DFT results

When the gas-phase reaction W(OH)6 → W(OH)5 + OH is calculated with a collision-limit estimate on PBE0-D3(BJ) (remark: not checked against measurements), the upper limit of log10 k∞ (k∞ in s⁻¹) at 200 °C is -15.7, the upper limit of log10 k∞ (k∞ in s⁻¹) at 300 °C is -9.8 and the upper limit of log10 k∞ (k∞ in s⁻¹) at 400 °C is -5.6.

We ran ωB97M-V/C-PCM//B3LYP-D4 on the process HF + SiF<sub>2</sub>(OH)(NHSiH<sub>3</sub>) → SiH<sub>3</sub>(NH<sub>2</sub>) + SiF<sub>3</sub>(OH) in the aqueous phase (undissociated solutes at 1 mol L⁻¹ in pure water, no explicit solvent molecules) (remark: checked against only a few measurements) and found that its reaction Gibbs energy Δ<sub>r</sub>G at 25 °C is -54.2 kJ/mol.